Calculated properties

Crystal  Space group  Case  Theory  Remark  ³⁵Cl isotropic HFCC [MHz]  Anisotropic ³⁵Cl hyperfine parameter b (A∥ = a + 2b) [MHz]
alpha-aluminum oxide  R-3c  Cl_O-Si_Al, charge -1, spin 1/2, about C1 symmetry, nucleus: Cl with 3 Al at 2.13 to 2.22 Å, part of the defect, 2.71 Å from the atom with the most spin  PBEsol on HSE06 geometries  the isotropic part lacks core polarization; in a test radical the isotropic part was over 25% off the all-electron value  38.5  4.54
monoclinic ZrO2  P21/c  Cl on O's site next to interstitial H, charge +1, spin 1/2, on the O site with 3 Zr at a mean 2.09 Å, about C1 symmetry, nucleus: Cl with 3 Zr at 2.44 to 2.64 Å and 4 O at 2.65 to 2.81 Å, part of the defect, 2.44 Å from the atom with the most spin  PBEsol on HSE06 geometries  this charge is never the stable one; the isotropic part lacks core polarization; in a test radical the isotropic part was over 25% off the all-electron value  -1.70  0.87